DFT results

## Tb2Rh3Si5 [C2/c]
r2SCAN results
ε2^inter(3 eV): 13
ε2^inter(5 eV): 11

## BaAgGa6 [P4/mmm]
r2SCAN results
B0: 60 GPa

## ScIn2Ga [P4/mmm]
r2SCAN results
remark: metallic, and in good metals electrons carry most of the heat
bulk modulus divided by modulus of rigidity: 2.51
longitudinal sound velocity: 3.95 km s⁻¹
transverse elastic wave velocity vt: 2.01 km s⁻¹
vm: 2.26 km s⁻¹
TD: 244 K
κph,min: 0.59 W/m·K

## La2AuZn3 [Fmmm]
r2SCAN results
optical dielectric constant (real part, 633 nm): -11
imaginary part of the dielectric function at 633 nm: 14

## Sr2GdOsO6 [P21/c]
r2SCAN results
splitting between the top valence band and the next same-spin band: 0.10 eV

## La2ScZn [Imm2]
r2SCAN results
calculated energy gap: 0.0 eV

## Ba3SrMg8 [R3m]
r2SCAN results
formation energy: -0.1 eV atom⁻¹

## Ca3Te2Se [Immm]
r2SCAN+rVV10 results
formation energy: -2.0 eV atom⁻¹